Computed values

| compound | space group | functional | remark | energy of mixing from SnSe and MgSe in the Fm-3m structure [meV/atom] |
|---|---|---|---|---|
| Mg1 Se4 Sn3 | Pm3̄m, cubic | PBE | doubtful: the cell and its end members may not have kept one structure | 58.76 |